Calculated properties

[HSE06 + SOC] La2Si2O7 in P21/c, monoclinic, electron carriers: largest ratio of power factor to scattering time at 900 K with a thermopower of at least 100 μV/K in magnitude = 15 ×10¹⁰ W/(m K² s)
[r2SCAN meta-GGA] BaIr2Al9 in P6/mmm, 193Ir Mössbauer spectrum: Ir quadrupole splitting = -1.55 mm/s, main component V_zz of the EFG tensor at Ir = -10.1 ×10²¹ V/m², EFG asymmetry (Ir) = 0.00
[r2SCAN + SOC] Hf5Fe4In intermetallic in P4/mmm, tetragonal: orbital moment μ_L of In for b-axis magnetisation = -0.006 μB
[r2SCAN+rVV10 with HSE06 band edges] Er2O2Se (0001) with a PbSe (111) overlayer (remark: 4f levels left out; this method missed its lab check): electron barrier from Er2O2Se into PbSe = -2.04 eV
[r2SCAN meta-GGA] HfIr2Si2 in I4/mmm: main component V_zz of the EFG tensor at Hf = -6.08 ×10²¹ V/m², Hf quadrupolar coupling constant C_Q (absolute value) = 495 MHz, frequency of the uppermost Hf NQR line = 106 MHz, main component V_zz of the EFG tensor at Ir = 5.03 ×10²¹ V/m², EFG asymmetry (Ir) = 0.00
[r2SCAN meta-GGA] Sc8Cu2Ga intermetallic in C2/m, monoclinic: main component V_zz of the EFG tensor at Cu = -2.69 ×10²¹ V/m², EFG asymmetry (Cu) = 0.69, Cu quadrupolar coupling constant C_Q (absolute value) = 14.3 MHz, frequency of the uppermost Cu NQR line = 7.71 MHz, main component V_zz of the EFG tensor at Ga = 2.11 ×10²¹ V/m², EFG asymmetry (Ga) = 0.86
[r2SCAN meta-GGA] Y5IrAu2 in Pbam, 197Au Mössbauer spectrum: Au quadrupole splitting = -2.95 mm/s, main component V_zz of the EFG tensor at Au = -26.9 ×10²¹ V/m², EFG asymmetry (Au) = 0.46
[r2SCAN + SOC] La5Fe2Au intermetallic in I4/mcm, tetragonal: magnetocrystalline anisotropy constant = 1.75 MJ/m³, magnetocrystalline anisotropy (MCA) = 1.2 meV per magnetic atom